{"formula": "SnSiSe4", "sg": "I-4", "xc": "rev-vdW-DF2", "elastic constant C33 [GPa]": 37.54, "elastic constant C44 [GPa]": 22.23, "Poisson's ratio (Hill average)": 0.253, "longitudinal speed of sound in a polycrystal [km/s]": 2.917, "transverse speed of sound in a polycrystal [km/s]": 1.678, "elastic Debye temperature [K]": 181.1}
{"formula": "tetragonal HfIr2B2", "sg": "I4/mmm, tetragonal", "xc": "DFT-HSE06", "elastic constant C33 [GPa]": 489.2, "elastic constant C44 [GPa]": 172.0, "Poisson's ratio (Hill average)": 0.258, "longitudinal speed of sound in a polycrystal [km/s]": 5.717, "transverse speed of sound in a polycrystal [km/s]": 3.266, "elastic Debye temperature [K]": 469.0}
{"formula": "hexagonal YPd2Al3", "sg": "P6/mmm, hexagonal", "xc": "DFT-PBEsol", "elastic constant C33 [GPa]": 262.6, "elastic constant C44 [GPa]": 72.14, "Drude plasma energy (mean over directions) [eV]": 5.236, "Drude plasma energy (in the basal plane) [eV]": 5.089, "Drude plasma energy (along c) [eV]": 5.519, "resistivity times mean free path, ρλ (mean over directions) [10⁻¹⁶ Ω m²]": 12.74}
{"formula": "rhombohedral Ge2Si2C", "sg": "R3m, rhombohedral", "xc": "DFT-PBEsol", "elastic constant C33 [GPa]": 238.7, "elastic constant C44 [GPa]": 43.58, "Poisson's ratio (Hill average)": 0.281, "Vickers hardness (empirical estimate) [GPa]": 7.412, "longitudinal speed of sound in a polycrystal [km/s]": 6.166, "transverse speed of sound in a polycrystal [km/s]": 3.404}
{"formula": "rhombohedral InGeSb", "sg": "R-3m, rhombohedral", "xc": "DFT-PBEsol", "elastic constant C33 [GPa]": 103.3, "elastic constant C44 [GPa]": 18.71, "Poisson's ratio (Hill average)": 0.318, "Vickers hardness (empirical estimate) [GPa]": 2.832, "longitudinal speed of sound in a polycrystal [km/s]": 3.548, "transverse speed of sound in a polycrystal [km/s]": 1.833}
{"formula": "tetragonal ZrS", "sg": "P4/nmm, tetragonal", "xc": "DFT-PBEsol", "elastic constant C33 [GPa]": 218.2, "elastic constant C44 [GPa]": 36.82, "Poisson's ratio (Hill average)": 0.314, "longitudinal speed of sound in a polycrystal [km/s]": 6.067, "transverse speed of sound in a polycrystal [km/s]": 3.158, "elastic Debye temperature [K]": 406.7}
{"formula": "trigonal Hf3V3C2N4", "sg": "P3m1, trigonal", "xc": "DFT-PBEsol", "elastic constant C33 [GPa]": 461.8, "elastic constant C44 [GPa]": 185.2, "Poisson's ratio (Hill average)": 0.257, "longitudinal speed of sound in a polycrystal [km/s]": 6.926, "transverse speed of sound in a polycrystal [km/s]": 3.962, "elastic Debye temperature [K]": 605.4}
{"formula": "rhombohedral Ca2Pt3Cu", "sg": "R-3m, rhombohedral", "xc": "DFT-HSE06", "elastic constant C33 [GPa]": 199.4, "elastic constant C44 [GPa]": 39.33, "Poisson's ratio (Hill average)": 0.312, "longitudinal speed of sound in a polycrystal [km/s]": 4.134, "transverse speed of sound in a polycrystal [km/s]": 2.161, "elastic Debye temperature [K]": 273.5}
{"formula": "tetragonal Si5CGe4", "sg": "I-4m2, tetragonal", "xc": "DFT-PBEsol", "elastic constant C33 [GPa]": 155.7, "elastic constant C44 [GPa]": 73.90, "Poisson's ratio (Hill average)": 0.243, "Vickers hardness (empirical estimate) [GPa]": 8.757, "longitudinal speed of sound in a polycrystal [km/s]": 6.577, "transverse speed of sound in a polycrystal [km/s]": 3.831}
{"formula": "trigonal In2SiSTe2", "sg": "P3m1, trigonal", "xc": "DFT-PBEsol", "remark": "doubtful: it relaxed to a cell whose proportions differ from the given one's by over 8%", "elastic constant C33 [GPa]": 44.44, "elastic constant C44 [GPa]": 10.76, "Poisson's ratio (Hill average)": 0.368, "longitudinal speed of sound in a polycrystal [km/s]": 3.191, "transverse speed of sound in a polycrystal [km/s]": 1.459, "elastic Debye temperature [K]": 167.8}
{"formula": "tetragonal Cu2CdSiSe4", "sg": "I-42m, tetragonal", "xc": "LC-ωPBE", "elastic constant C33 [GPa]": 92.21, "elastic constant C44 [GPa]": 39.29, "Poisson's ratio (Hill average)": 0.325, "longitudinal speed of sound in a polycrystal [km/s]": 4.531, "transverse speed of sound in a polycrystal [km/s]": 2.308, "elastic Debye temperature [K]": 275.8}
{"formula": "tetragonal ordered Sn0.2Si0.8C", "sg": "I-4m2, tetragonal", "xc": "DFT-PBEsol", "elastic constant C33 [GPa]": 339.6, "elastic constant C44 [GPa]": 192.1, "Poisson's ratio (Hill average)": 0.195, "Vickers hardness (empirical estimate) [GPa]": 23.32, "longitudinal speed of sound in a polycrystal [km/s]": 9.771, "transverse speed of sound in a polycrystal [km/s]": 6.013}
{"formula": "tetragonal BaMg4Sn2Si", "sg": "P4/mmm, tetragonal", "xc": "DFT-HSE06", "elastic constant C33 [GPa]": 91.14, "elastic constant C44 [GPa]": 34.71, "Poisson's ratio (Hill average)": 0.203, "longitudinal speed of sound in a polycrystal [km/s]": 4.819, "transverse speed of sound in a polycrystal [km/s]": 2.943, "elastic Debye temperature [K]": 325.6}
{"formula": "tetragonal Y3Li2Ag", "sg": "P4/mmm, tetragonal", "xc": "DFT-PBEsol", "elastic constant C33 [GPa]": 55.62, "elastic constant C44 [GPa]": 31.29, "Drude plasma energy (mean over directions) [eV]": 3.641, "Drude plasma energy (in the basal plane) [eV]": 3.938, "Drude plasma energy (along c) [eV]": 2.958, "resistivity times mean free path, ρλ (mean over directions) [10⁻¹⁶ Ω m²]": 14.50}
{"formula": "trigonal Li2TiF6", "sg": "P-31m, trigonal", "xc": "DFT-PBEsol", "elastic constant C33 [GPa]": 128.7, "elastic constant C44 [GPa]": 42.74, "Poisson's ratio (Hill average)": 0.236, "longitudinal speed of sound in a polycrystal [km/s]": 5.974, "transverse speed of sound in a polycrystal [km/s]": 3.509, "elastic Debye temperature [K]": 534.4}
{"formula": "Ba2NbO4", "sg": "I4/mmm", "xc": "DFT-PBEsol", "elastic constant C33 [GPa]": 206.7, "elastic constant C44 [GPa]": 40.50, "Poisson's ratio (Hill average)": 0.305, "longitudinal speed of sound in a polycrystal [km/s]": 5.553, "transverse speed of sound in a polycrystal [km/s]": 2.940, "elastic Debye temperature [K]": 390.9}
{"formula": "tetragonal PtPd2Si2", "sg": "P4/mbm, tetragonal", "xc": "DFT-PBEsol", "elastic constant C33 [GPa]": 199.8, "elastic constant C44 [GPa]": 57.24, "Poisson's ratio (Hill average)": 0.399, "longitudinal speed of sound in a polycrystal [km/s]": 4.848, "transverse speed of sound in a polycrystal [km/s]": 1.986, "elastic Debye temperature [K]": 277.2}
{"formula": "trigonal LiLaS2", "sg": "P-3m1, trigonal", "xc": "DFT-PBEsol", "elastic constant C33 [GPa]": 77.00, "elastic constant C44 [GPa]": 3.53, "Poisson's ratio (Hill average)": 0.356}
{"formula": "tetragonal ordered Ta0.5Nb0.5Ru3", "sg": "P4/mmm, tetragonal", "xc": "DFT-PBEsol", "elastic constant C33 [GPa]": 425.4, "elastic constant C44 [GPa]": 188.9, "Poisson's ratio (Hill average)": 0.295, "longitudinal speed of sound in a polycrystal [km/s]": 6.196, "transverse speed of sound in a polycrystal [km/s]": 3.342, "elastic Debye temperature [K]": 457.6}
{"formula": "hexagonal CaRh3GaGe", "sg": "P-6m2, hexagonal", "xc": "DFT-PBEsol", "elastic constant C33 [GPa]": 284.4, "elastic constant C44 [GPa]": 85.86, "Drude plasma energy (mean over directions) [eV]": 5.509, "Drude plasma energy (in the basal plane) [eV]": 2.993, "Drude plasma energy (along c) [eV]": 8.552, "resistivity times mean free path, ρλ (mean over directions) [10⁻¹⁶ Ω m²]": 11.64}
{"formula": "tetragonal PdZr2", "sg": "I4/mcm, tetragonal", "xc": "DFT-PBEsol", "elastic constant C33 [GPa]": 211.9, "elastic constant C44 [GPa]": 18.64, "Poisson's ratio (Hill average)": 0.435, "longitudinal speed of sound in a polycrystal [km/s]": 4.415, "transverse speed of sound in a polycrystal [km/s]": 1.492, "elastic Debye temperature [K]": 187.6}
{"formula": "trigonal BaMgAu2In2", "sg": "P-3m1, trigonal", "xc": "DFT-PBEsol", "elastic constant C33 [GPa]": 74.04, "elastic constant C44 [GPa]": 17.38, "Poisson's ratio (Hill average)": 0.338, "longitudinal speed of sound in a polycrystal [km/s]": 3.140, "transverse speed of sound in a polycrystal [km/s]": 1.553, "elastic Debye temperature [K]": 177.0}
{"formula": "trigonal NbWHfC3", "sg": "P3m1, trigonal", "xc": "DFT-PBEsol", "elastic constant C33 [GPa]": 313.4, "elastic constant C44 [GPa]": 58.01, "Poisson's ratio (Hill average)": 0.370, "longitudinal speed of sound in a polycrystal [km/s]": 5.533, "transverse speed of sound in a polycrystal [km/s]": 2.511, "elastic Debye temperature [K]": 350.3}
{"formula": "MgW4AlC2", "sg": "P-6m2", "xc": "DFT-PBEsol", "elastic constant C33 [GPa]": 320.6, "elastic constant C44 [GPa]": 129.1, "Poisson's ratio (Hill average)": 0.251, "longitudinal speed of sound in a polycrystal [km/s]": 5.279, "transverse speed of sound in a polycrystal [km/s]": 3.046, "elastic Debye temperature [K]": 422.4}